Simulation summary

With r2SCAN+rVV10, we obtain for C14H14Cl2CoN4 [P21] a field gradient Vzz (Co) of -4.52 ×10²¹ V/m², a field gradient's asymmetry (Co) of 0.61, a quadrupole coupling size (Co) of 45.9 MHz and a highest NQR line (Co) of 9.44 MHz.

Calculations on the Sc-Co-Pd-Al compound ScCoPdAl [F-43m] with r2SCAN yield a largest spin moment within a sphere of 1.49 μB.

With r2SCAN+rVV10, we obtain for AsAuHgS3 [Cc] a field gradient Vzz (As) of -19.2 ×10²¹ V/m², a field gradient's asymmetry (As) of 0.09, a quadrupole coupling size (As) of 144 MHz and a highest NQR line (As) of 72.2 MHz.

With r2SCAN+rVV10, we obtain for C20H30N8O8 [P-1] an elastic constant (C44) of 6.5 GPa, an elastic constant (C55) of 3.4 GPa, an elastic constant (C66) of 3.5 GPa, an elastic constant (C14) of 1.8 GPa, an elastic constant (C15) of -1.7 GPa and an elastic constant (C16) of 0.2 GPa.

With r2SCAN, we obtain for Rb3AgMo2O8 (rubidium silver molybdenum oxide) [P-3m1] a mean Bader charge (Rb) of 0.88 e, a mean Bader charge (Ag) of 0.77 e, a mean Bader charge (Mo) of 2.64 e and a mean Bader charge (O) of -1.09 e.

Calculations on Ta12Sn3Sb (tantalum tin antimonide) [Pmmm] with r2SCAN yield a computed band gap with spin-orbit coupling of 0.00 eV.

Calculations on PbInPuBr6 (lead indium plutonium bromide) [P-31c] with r2SCAN+rVV10 yield a nearest neighbours (Pu–Br) of 2.88 Å, a nearest neighbours (Pb–Br) of 3.02 Å and a nearest neighbours (In–Br) of 3.24 Å.

With r2SCAN, we obtain for LaMg2Au4Al [R-3m] a states at the Fermi level of 0.39 per eV per atom.

Calculations on Cl6NaPoRb [P312] with r2SCAN shifted to the HSE06 gap with spin–orbit coupling yield a refractive index at long wavelengths of 1.86, an electronic permittivity of 3.46, a refractive index at 589 nm of 1.96, a birefringence at long wavelengths of 0.005, a birefringence at 589 nm of 0.008 and a Abbe number of 9.1.

Calculations on Fe5As (iron arsenide) [Cmmm] with r2SCAN yield a site moments (As) of -0.05 μB.

Calculations on SrIr2CuGa4 [R-3m] with r2SCAN yield a mean Bader charge (Sr) of 1.37 e, a mean Bader charge (Ir) of -1.37 e, a mean Bader charge (Cu) of 0.14 e and a mean Bader charge (Ga) of 0.30 e.

Calculations on ordered Cd0.5Zn0.5O [Pna21] with r2SCAN yield an elastic constant (C11) of 163 GPa, an elastic constant (C12) of 118 GPa, an elastic constant (C13) of 101 GPa, an elastic constant (C22) of 169 GPa, an elastic constant (C23) of 109 GPa and an elastic constant (C33) of 160 GPa.